First-principles data

Calculations on ThOs₂B₂ (Fddd) with LDA yield a density of states N(E) averaged over approximately EF ± 0.4 eV of 0.353 states/eV per atom. With PBE, we obtain for the point defect B_{Al} (site 1 of 4) in TaTiAl₈ (P2/m) (1 out of 32) a density of states N(E) averaged over approximately EF ± 0.4 eV of 0.531 states/eV per atom. With RPBE, we obtain for an atomically thin sheet of WRe₂S₆ a density of states N(E) averaged over approximately EF ± 0.4 eV of 0.675 states/eV per atom. With r2SCAN, we obtain for P substituting for C (next to 6 Zr) in Al4Zr3C6 (R-3m) (16.7% P) a density of states N(E) averaged over approximately EF ± 0.4 eV of 0.183 states/eV per atom. With PBE+D3(BJ), we obtain for the point defect S_{I} (site 3 of 4) in AgInI₄ (P3̄m1) (1 out of 24) a density of states N(E) averaged over approximately EF ± 0.4 eV of 0.730 states/eV per atom. With PBEsol, we obtain for WAl₁₂ (Im3̄) a density of states N(E) averaged over approximately EF ± 0.4 eV of 0.317 states/eV per atom. With PBEsol, we obtain for the point defect B_{Si} (site 2 of 6) in C₂Si₃ (Cm) (8.33% B doping) a density of states N(E) averaged over approximately EF ± 0.4 eV of 0.035 states/eV per atom. With PBEsol, we obtain for Li₄Pt₄ZnGa₇ (Amm2) (middle pair) (remark: doubtful) a density of states N(E) averaged over approximately EF ± 0.4 eV of 0.246 states/eV per atom and a defect pairing energy (negative when pairing is favourable) of 0.005 eV.